{"compound": "Hf5Si4", "space_group": "P41212", "system": "Zr substituting for Hf (6-fold site), 1 in 20", "method": "PBEsol", "density of states N(E) averaged over approximately E_F ± 0.4 eV [states/eV per atom]": 0.503}